DFT results

Compound & Symmetry & System & Theory & Remark & Surface energy [J/m²] \\
\hline
hexagonal Ca2Cu3Zn & P63/mmc & (10-10) slab, 9.2-Å-thick slab & r2SCAN & - & 0.71 \\
CsAuC2 & P4/mmm & (110) surface, 16.7 Å film & HSEsol & doubtful: it includes the strain energy of another functional's geometry & 0.13 \\
monoclinic InAlS2 & C2 & (1 0 0) slab, 5.0-Å-thick slab & r2SCAN & - & 0.14 \\
trigonal Li3CeSb2 & P-3m1 & (10-10) slab, 15.7-Å-thick slab & PBEsol & - & 1.01 \\
Ca2PtAu & Amm2 & (010) surface, 5.8 Å film & HSE12s & doubtful: it includes the strain energy of another functional's geometry & 0.92 \\
monoclinic InGa5N6 & C2 & (1 0 0) slab, 14.6-Å-thick slab & HSE06 & - & 1.82 \\
La3Ga2Ge4 & C2/m & (010) surface, 8.5 Å film & PET-MAD-S 1.6 (machine-learned potential) & - & 0.79 \\
orthorhombic MgCu2SiS2Se2 & Fmm2 & (1 1 0) slab, 13.8-Å-thick slab & LDA & doubtful: it includes the strain energy of another functional's geometry & 0.92 \\
trigonal Rb2LiIrH6 & P-3m1 & (11-20) slab, 8.9-Å-thick slab & HSE06 & - & 0.34 \\
rhombohedral MgAg4Al2 & R-3m & (0001) slab, 13.9-Å-thick slab & PET-OMat-S (machine-learned potential) & - & 0.64 \\
monoclinic CrAs2 & C2/m & (1 1 0) slab, 8.8-Å-thick slab & SevenNet-0 (machine-learned potential) & - & 0.74 \\
monoclinic NdH2O2Cl & P21/m & (0 1 0) slab, 5.7-Å-thick slab & PBEsol+U+SOC & doubtful: it includes the strain energy of another functional's geometry & 0.69 \\